HSE06+D3(BJ) predicts that monoclinic In$_{6}$TeS$_{5}$ in Cm has a reciprocal of the direction-averaged inverse hole effective mass of 0.323 m₀, a Hill-averaged shear modulus G$_{H}$ of 17.02 GPa, a Hill-averaged Young's modulus of 43.47 GPa, a highest zone-center phonon frequency of the computed cell of 316.6 1/cm, an energy of mixing ΔE$_{mix}$ (reference states: InTe and InS, both in space group R$\bar{3}$m) of 13.43 meV per atom and a Hill-averaged Poisson ratio of 0.277.